low-density amorphous InGaZnO<sub>4</sub> (5.53 g/cm³), O atom (bonded to 2 Ga and 1 Zn at 1.86 to 2.00 Å), defect-free, quenched sample 2 by DFT-r2SCAN (remark: such values missed their lab check; a learned potential made the glass) -> NQCC C_Q for ¹⁷O 4.28 MHz, EFG asymmetry parameter η 0.61
amorphous In-Ga-Zn oxide (In:Ga:Zn = 2:1:1), O atom (bonded to 2 In and 1 Ga; 3.42 Å from the defect) at an O vacancy holding one H (charge +1; as H on metal; the missing O was bonded to 3 In and 1 Zn; nearest metals Zn at 1.9 Å, In at 2.1 Å, In at 2.5 Å, In at 2.6 Å and Zn at 3.5 Å) by DFT-r2SCAN (remark: such values missed their lab check; a learned potential made the glass) -> NQCC C_Q for ¹⁷O 4.06 MHz, EFG asymmetry parameter η 0.64
amorphous In-Ga-Zn oxide (In:Ga:Zn = 4:2:3), O atom (bonded to 2 In and 1 Ga at 1.90 to 2.11 Å), defect-free, quenched sample 2 by DFT-r2SCAN (remark: such values missed their lab check; a learned potential made the glass) -> NQCC C_Q for ¹⁷O 6.14 MHz, EFG asymmetry parameter η 0.17